We ran r2SCAN, against HSE06's band edges on a Sn-for-As substitution in Be₂Si₂AsP₃ (C2, monoclinic) and found that its acceptor level position above Ev is 1.12 eV and its deepest defect energy level (above the VBM or below the CBM, whichever is closer) is 0.56 eV.

When Sr₃PrMg₈(PO₄)₈ (P3, trigonal) is calculated with PBE0 (remark: 4f moments left out; the magnetic order is undecided), the largest local moment is 0.10 μB and the saturation magnetisation μ_0M_s is 0.02 T.

We ran r2SCAN meta-GGA on lanthanum rhodate (Cmcm, orthorhombic) and found that its magnetization M is 0.0 μB/atom.

We ran r2SCAN0 on Ba₂₄Sr₁₁ZnO₃₆ (Pm, monoclinic) and found that its E_f is -2.8 eV per atom.

We ran r2SCAN+rVV10 on Rb₄ZrSe₄ (P4₂/nmc, tetragonal) and found that its E_f is -1.5 eV per atom.

When Sc₉Te₂ (Cmc2₁, orthorhombic) is calculated with r2SCAN+rVV10, the E_f is -0.5 eV per atom.

When Ca₃Pd₆Sn₅ (Pmmn, orthorhombic) is calculated with r2SCAN meta-GGA, the atomic volume is 21 Å^3/atom.

When SrMg2Bi2 (P-3m1) is calculated with HSE06 hybrid DFT, the computed bandgap is 1.1 eV.

We ran r2SCAN meta-GGA on Tb₁₆ZnP₁₅ (Im-3m, cubic) and found that its atomic volume is 23 Å^3/atom.

When the (001) face of HfMoTc (Imma, orthorhombic) is calculated with r2SCAN meta-GGA, the work function Φ is 3.9 eV.

We ran B3LYP on Al₂₇BiP₂₆ (F-43m, cubic) and found that its E_f is -0.9 eV per atom.

We ran r2SCAN meta-GGA on Fe₅B₆ (Cmmm, orthorhombic) and found that its bulk elastic modulus is 237 GPa.